Computed values

When gaseous MoSCl3 (name: trichlorosulfidomolybdenum) is calculated with r2SCAN-D4//ωB97X-D3(BJ) (remark: not checked against measurements), the ionisation energy (vertical) is 8.18 eV, the adiabatic IE is 8.05 eV, the vertical electron affinity (VEA) is 2.56 eV, the adiabatic electron affinity is 2.95 eV and the anion vertical electron detachment energy (VEDE) is 3.11 eV.
When EtI adsorbed on TiN(111), with a full layer of NH in the places of the next N (coverage 1.08 per nm², intact) is calculated with r2SCAN+rVV10 (remark: not checked against measurements; an idealized termination), the binding energy to the surface (negative if bound) is -0.44 eV.
We ran r2SCAN+rVV10 on an unsupported (011) nanosheet comprising 8 cationic layers of orthorhombic Pca21-HfO2 (polar axis c, with 1 × (F⁻ added on the positive face and H⁺ added on the negative face) per 37 Å² cell) (remark: not checked against measurements; sensitive to the arrangement of H) and found that its E_vac at the face with positive polarisation charge referenced to E_vac at the face with negative polarisation charge is 2.55 eV.
When an In atom (bonded to 5 O; 2.33 Å from the defect) at an O vacancy holding two H (charge +2; as one H on metal and a hydroxyl; the missing O was bonded to 3 Ga; nearest metals Ga at 1.6 Å, Ga at 2.1 Å, Ga at 2.7 Å, Ga at 2.9 Å and In at 3.4 Å) in amorphous InGaZnO4 generated with a cooling rate of 3 K/ps is calculated with HSE06 on r2SCAN geometries (remark: such values missed their lab check, which had only other elements; a learned potential made the glass; includes a lasting rearrangement of the glass), the ¹¹⁵In C_Q is 274 MHz.
We ran rev-vdW-DF2 on MoI* → Mo* + I* on Si-terminated Mo3Si(110) (remark: this method missed its lab check) and found that its transition-state energy relative to the adsorbed reactant is 0.90 eV.
When the reaction Sr* + 2 F* + 2 SiH4(g) → Sr vacancy + SrH2(g) + 2 SiH3F(g) at a top Sr atom (originally bonded to 7 F) on SrF2 surface with (111) orientation (1.29 nm² cell) is calculated with rev-vdW-DF2//r2SCAN+rVV10 (remark: r2SCAN+rVV10 missed its lab check on which materials etch), the overall reaction energy, normalized per atom removed is 8.61 eV.
When the [TiO(C2H4NO2)(OH)2(H2O)]⁻ anion in water (distorted octahedral, singlet, ligand bound by 1 amine N and 1 carboxyl O; ligand, in any protonation state: glycinate) is calculated with B3LYP-D4/C-PCM with no outer waters, the Ti–O(carboxyl) distance is 2.121 Å, the Ti–N(amine) bond length is 2.280 Å, the bond distance between titanium and the oxo oxygen is 1.668 Å, the d(Ti–OH) is 1.921 Å and the r(Ti–O_water) is 2.623 Å.
We ran r2SCAN+rVV10 on the reaction O-H* + AlMe3 → O-AlMe2* + CH4 (AlMe3 = trimethylaluminium) at a full inhibitor layer of acetic acid (bound by AcOH + OH* → C2H3O2* + H2O; 5.4 per nm²) on non-crystalline Al2O3 with 7.2 surface OH groups per square nanometer (1.11 nm² cell) (remark: not checked against measurements; one patch of a glass that a learned potential made; the reference layer relaxed to a lower form; the slab has a lower form) and found that its reaction energy with the products still adsorbed, referenced to the separated reactants is -0.52 eV and its reaction energy from the separated reactants to the separated products is -1.99 eV.
When the first transition state in the aqueous cleavage of the B-O bond of B(OH)F-OSi(OH)3 (a cluster model of borosilicate glass) by HF with H3O⁺ (3 further explicit waters, etchant at 1 mol/L, its parts already together, associative path; at this point: B-F forms and H transfer) is calculated with ωB97M-V/SMD//B3LYP-D4, the WBI of the B–O bond to the leaving group is 0.92, the IAO atomic charge at the B centre is 1.03 e, the IAO partial charge of the leaving oxygen atom is -0.87 e and the Wiberg bond order of the B–F bond being formed is 0.24.
We ran B2GP-PLYP-D3(BJ)//ωB97X-D3(BJ) on gas-phase InH2(NiPr2) fragmentation yielding InH2 and NiPr2 (remark: not checked against measurements) and found that its BDE(0 K) is 2.77 eV.
We ran rev-vdW-DF2//r2SCAN+rVV10 on the reaction SiMe3(NMe2) → C5H14NSi* + H* (by C-H scission; SiMe3(NMe2) = (dimethylamino)trimethylsilane) on Ru(0001) (clean surface) (1.01 nm² cell) (remark: r2SCAN+rVV10 missed its lab check on barriers) and found that its activation energy from the adsorbed state is 0.34 eV and its transition-state level, with the zero of energy at the separated reactants is -0.77 eV.
We ran DFT-r2SCAN on P21/c ZrO2 with 6.25% of the cations replaced by La, charge-balanced by O vacancies at 1.56% site concentration (stress-free, one quasi-random Zr30La2O63 cell) (remark: not checked against measurements) and found that its smallest of the three pseudocubic lattice parameters is 5.176 Å, its second-longest pseudocubic lattice parameter is 5.267 Å and its longest pseudocubic lattice parameter is 5.343 Å.